DFT results

Compound & Symmetry & Functional & Photon energy at which the absorption coefficient reaches 10 μm⁻¹ [eV] & Optical reflectance for 589 nm light [%] & Real part of the complex refractive index at 589 nm & Imaginary part of the refractive index at 589 nm & Real part of the complex refractive index at 193 nm & Imaginary part of the refractive index at 193 nm \\
\hline
antimony selenobromide & P3m1 & HSEsol & 2.142 & 34.47 & 3.786 & 0.451 & 0.798 & 1.909 \\